First-principles data

Within RPBE on r2SCAN geometries, one impact of a neutral 5 eV Cl atom on fluorinated monoclinic HfO2(-111), with 18.3 F per nm² (incident along the normal, on a line that passes 1.14 Å from F 1.0 Å above the top and 1.30 Å from Hf 0.5 Å below the top, slab at 0 K) (remark: not checked against measurements; one trajectory, not a mean; too near zero to tell its sign) is found to have a residual energy change ΔE (relaxed slab and departed species at rest minus unperturbed slab and free projectile) of -0.07 eV. One impact of a neutral 50 eV Ar atom on bare Si(100), with buckled dimers (p(2×2)) (incident at 75° from the normal, on a line that passes 1.56 Å from Si at the top and 1.55 Å from Si 0.7 Å below the top, slab at 0 K) was studied in RPBE on r2SCAN geometries (remark: not checked against measurements; one trajectory, not a mean; too near zero to tell its sign), where its residual energy change ΔE (relaxed slab and departed species at rest minus unperturbed slab and free projectile) equals 0.12 eV.